| crystal | symmetry | case | functional | result |
|---|---|---|---|---|
| Br6 Cs1 Mg1 Rb3 | R-3c | - | TDDFT on the F centre (PBE0, in an embedded cluster) | mean energy of the F centre's absorption band by TDDFT 2.38 eV; photon energy of the lowest part of the F centre's band by TDDFT 1.97 eV; splitting of the F centre's band by TDDFT 0.75 eV |
| C1 P1 Ta2 | P6_3/mmc | - | r²SCAN | density 12.48 g/cm³; energy above competing phases 23 meV/atom; cohesive energy 7.56 eV/atom; states at Fermi level 0.29 per eV per atom |
| O7 Pa2 Sr2 | Fd-3m | - | SCAN | volume 16 Å³ per atom |
| RuPdZnIn | F-43m | - | r2SCAN+rVV10 | bulk modulus 178 GPa |
| MgZnO2 | Cmmm | - | r2SCAN+rVV10 | density 4.13 g/cm³; energy above competing phases 100 meV/atom; cohesive energy 4.54 eV/atom |
| Bi2 O8 Te1 Ti1 | P-1 | - | r²SCAN | shear modulus 64 GPa; Young's modulus 157 GPa |
| Zr3SbO8 | P1 | (-411) surface | r²SCAN | surface energy 1.1 J/m² |
| AgZn2GaO4 | I-42m | - | the study of doping limits (r2SCAN, against HSE06's band edges) | n-type doping limit below the conduction-band bottom -0.23 eV; p-type doping limit above the valence-band top 1.27 eV |